[RS-DDH] Lu4S3O4 (space group Amm2), on the lattice of Y4S3O4: calculated smallest direct gap = 3.123 eV
[HSE06] caesium hexachloroniobate(V) (CsNbCl6) (space group R-3), at 4 GPa: calculated smallest direct gap = 3.425 eV
[M06-SX] PtSeO4 (space group I-4): calculated smallest direct gap = 3.838 eV
[HSE06] RbGaF4 (space group P4/mmm): calculated smallest direct gap = 8.181 eV